SrAuGe$_2$ [Cmcm, orthorhombic] was studied in PBEsol, where its density of electronic states g(E) within roughly 0.2 eV on either side of the Fermi level equals 0.385 states/eV per atom.